Simulation summary

Compound  Case  Theory  Remark  Result
a-In–Ga–Zn–O with cation ratio In:Ga:Zn = 2:1:1  O atom (bonded to 1 Ga and 2 Zn; 2.42 Å from the defect) at interstitial H (charge -1; as H on metal; nearest metals In at 1.8 Å, Zn at 1.9 Å, Zn at 1.9 Å, Zn at 2.3 Å and Ga at 3.2 Å)  LAK on r²SCAN geometries  such values missed their lab check; a learned potential made the glass; usually not the lowest form at this charge  NQCC C_Q for ¹⁷O 4.03 MHz
Mo at the (21-31) twin boundary in hcp Ru  substituting for Ru, 1.07 solute atoms per nm²  LAK + Landauer transport  the same calculation in r2SCAN missed its lab check on pure metals' clean boundaries; may not be converged  increase in resistance-area product over the clean boundary 0.020 fΩ m²; ASR (area-specific resistance) 0.798 fΩ m²; mean reflection coefficient for electrons 54.8 %; G/A (Landauer) 0.6867 ×10¹⁵ S/m²
a-InGaZnO4 (low density, 5.53 g/cc)  O atom (neighbours Ga at 1.81 Å (which has 5 O), Zn at 1.93 Å (4 O), Zn at 1.96 Å (4 O); 3.48 Å from the defect) at an O vacancy holding one H (charge +1; as H on metal; the missing O was bonded to 1 Ga and 3 Zn; nearest metals Ga at 1.9 Å, Zn at 2.1 Å, Zn at 2.7 Å, Zn at 3.3 Å and Zn at 3.4 Å)  r2SCAN  not checked against measurements; a learned potential made the glass; without the cell's charged background, about 0.2 eV higher per unit of positive charge; with the core hole its sign may differ  initial-state O 1s core-level shift (CLS) from the mean O binding energy in the defect-free film -0.82 eV; O 1s binding energy shift in the initial-state approximation, relative to the same atom without the defect -0.35 eV
monoclinic hafnium dioxide  Br incorporated on the O sublattice (BrO), O sublattice position coordinated by 3 Hf atoms, mean separation 2.08 Å, total spin magnetization 1 μB (charge state +4), 0 μB (charge state +3)  HSE06  it has rearranged away from the named sites; one charge is never the lowest (negative U); such energies were too low in their lab check  vertical PL energy, conduction band electron captured by the defect at q = +4 4.40 eV